According to PBEsol, YIr3Al2 [P6/mmm] has an electronic density of states near the Fermi level (within about 0.4 eV) of 0.613 states/eV per atom, a Voigt–Reuss–Hill shear modulus of 99.66 GPa, a VRH Young's modulus of 254.6 GPa, an elastic constant C11 of 329.0 GPa, an elastic constant C12 of 105.2 GPa and an elastic constant C13 of 129.4 GPa.
At the PET-OMat-S (machine-learned potential) level, Ti2NbSn [Ama2] shows a Voigt–Reuss–Hill shear modulus of 24.18 GPa, a VRH Young's modulus of 67.93 GPa, a Poisson's ratio ν_H in the Hill approximation of 0.405, a longitudinal acoustic velocity (polycrystalline average) of 4.664 km s⁻¹, a transverse sound velocity v_t of the polycrystalline aggregate of 1.866 km s⁻¹ and a θ_D from elastic constants of 238.5 K.
At the HSE06 level, an I substitutional on Br (I_Br) in Sr3AsClBr2 [P4/mmm] (1 out of 8) (remark: doubtful: it includes the strain energy of another functional's geometry) shows a substitution energy of 0.78 eV.
According to r2SCAN, As substituting for S (site 2 of 4) in SnBi4S7 [P-3m1] (1 in 21) (remark: doubtful: it includes the strain energy of another functional's geometry) has a substitution energy of 1.25 eV.
At the HSE03 level, the Au6GeBi2(0001) surface [P-3m1] (slab thickness = 11.6 Å) shows a calculated bandgap energy of 0.00 eV.
At the PBEsol level, Ba5BiSbO2 [Cm] shows a ΔH_f of -1.72 eV atom⁻¹.
According to LAK, the ordered In0.5Al0.5P0.5Sb0.5(11-20) surface [P3m1] (slab thickness = 4.2 Å) has an E_vac − E_VBM of 5.58 eV.
At the MS0 level, Sc5Ni2Bi [I4/mcm] shows an electronic density of states near the Fermi level (within about 0.4 eV) of 1.013 states/eV per atom.
At the r2SCAN+SOC level, the HfTi4N4(001) surface [I4/m] (slab thickness = 8.4 Å) shows an electronic density of states near the Fermi level (within about 0.2 eV) of 0.454 states/eV per atom.
According to r2SCAN, a neutral As monovacancy (V_As) (next to 4 Pd, 2 Ti and 2 Zr) in HfZrTiPd4As4 [P1] (supercell of 33 atoms) has a mean outward displacement of first-shell atoms from the defect site of -0.063 Å and a greatest distance moved by any host atom of 0.297 Å.
According to r2SCAN, a Sn substitutional on Ga (Sn_Ga) (site 6 of 6) in Ga6AlP4As3 [Imm2] (1 out of 12) has a calculated maximum bandgap in the neighbourhood of the Fermi energy of 1.157 eV and a calculated HOMO-LUMO gap of 0.000 eV.
At the PBEsol level, a neutral Mg monovacancy (V_Mg) (site 2 of 2) in Mg2Cd4HgSe7 [R3m] (vs. pure elements, 42 atoms/cell) shows a defect formation enthalpy ΔH_f of 4.99 eV.